1. cubic magnesium oxide (MgO) in Fm-3m, No. 225, scandium–hydrogen defect pair (Sc$_{\mathrm{Mg}}$–H$_{\mathrm{i}}$): PBE0 binding energy E$_{b}$ for Sc$_{\mathrm{Mg}}^{+}$ + H$_{\mathrm{i}}^{+}$ -> (Sc$_{\mathrm{Mg}}$-H$_{\mathrm{i}}$)$^{2+}$ (positive if bound) -0.35 eV, binding energy E$_{b}$ for Sc$_{\mathrm{Mg}}^{+}$ + H$_{\mathrm{i}}^{-}$ -> (Sc$_{\mathrm{Mg}}$-H$_{\mathrm{i}}$)$^{0}$ (positive if bound) 1.31 eV
2. trigonal lanthanum dioxymonocyanamide (La$_{2}$O$_{2}$(CN$_{2}$)) in P-3m1, No. 164, (01-11) facet, terminated by O over N: r2SCAN surface formation energy 0.58 J/m2
3. triclinic bismuth niobate, oxygen-site vacancy (VO), Wyckoff site 2i, x = 0.46, y = 0.17, z = 0.86: DD-RSH-CAM (2+/0) defect level above the top of the valence band 3.25 eV, (2+/0) defect level below the bottom of the conduction band 1.20 eV
4. Zr0.75Nb0.25O2 in P21/c, random alloy: r2SCAN avg. NN spacing (Zr–O) 2.16 angstrom, avg. NN spacing (Nb–O) 2.13 angstrom